Calculated properties

According to SevenNet-l3i5 (machine-learned potential), ScTaB2 in Amm2, orthorhombic has a heat of formation of -0.62 eV atom⁻¹.